Calculations on alpha-MgH2 [P42/mnm] with DFT (r2SCAN) yield a mean on site force constant (Mg) of 116 N/m and a mean on site force constant (H) of 67 N/m.

Calculations on SrV2O(PO4)2 [Pnma] with r2SCAN+U yield a mean on site force constant (Sr) of 125 N/m, a mean on site force constant (V) of 314 N/m, a mean on site force constant (P) of 1020 N/m and a mean on site force constant (O) of 334 N/m.

Calculations on MgAgAs-type HfNiSn with DFT (r2SCAN) yield a mean on site force constant (Hf) of 186 N/m, a mean on site force constant (Ni) of 160 N/m and a mean on site force constant (Sn) of 181 N/m.

With DFT (r2SCAN), we obtain for V2AlC MAX phase [P63/mmc] a mean on site force constant (V) of 282 N/m, a mean on site force constant (Al) of 128 N/m and a mean on site force constant (C) of 312 N/m.

With DFT (r2SCAN), we obtain for Sm2ReO5 [P4/n] a mean on site force constant (Sm) of 209 N/m, a mean on site force constant (Re) of 665 N/m and a mean on site force constant (O) of 194 N/m.

With r2SCAN+rVV10, we obtain for RbNdSe2 [R-3m] a mean on site force constant (Rb) of 35 N/m, a mean on site force constant (Nd) of 111 N/m and a mean on site force constant (Se) of 79 N/m.

Calculations on C12H24Cl2CuMn2N4O8 [P-1] with r2SCAN+rVV10 yield a mean on site force constant (Cl) of 57 N/m.

Calculations on RhSnTe [P21/c] with DFT (r2SCAN) yield a mean on site force constant (Rh) of 191 N/m, a mean on site force constant (Sn) of 146 N/m and a mean on site force constant (Te) of 143 N/m.